First-principles data

PET-OMat-S (machine-learned potential) predicts that ScNaNb₂O₇ in C2 has an elastic Debye temperature of 392.7 K. LDA gives CsICl₆ in R3̄m an elastic Debye temperature of 167.7 K. GGA-PBEsol predicts that Mg₂SnSiAs₄ in I4̄ has an elastic Debye temperature of 276.6 K. HSE06 predicts that MgLaSn in Fmmm has an elastic Debye temperature of 278.6 K. SevenNet-0 (machine-learned potential) gives TiSb₃P in Pm an elastic Debye temperature of 171.5 K. HSE06 predicts that Fr₃KBr₃Cl in Amm2 has an elastic Debye temperature of 102.9 K. SevenNet-l3i5 (machine-learned potential) predicts that VCr3Ru4 in Im-3m has an elastic Debye temperature of 318.8 K. GGA-PBEsol predicts that LaYMg₆ in P4/mmm has an elastic Debye temperature of 332.1 K. GGA-PBEsol gives Ti₂Ru₃Sb₂ in R3m an elastic Debye temperature of 407.1 K. r²SCAN predicts that Zr2NiGeSi in C2/m has an elastic Debye temperature of 423.3 K. GGA-PBEsol gives Ti₂NbSb in P4/mmm an elastic Debye temperature of 402.1 K. PET-MAD-S 1.6 (machine-learned potential) gives Pb₂Hg₂SeS₃ in P3m1 an elastic Debye temperature of 143.2 K.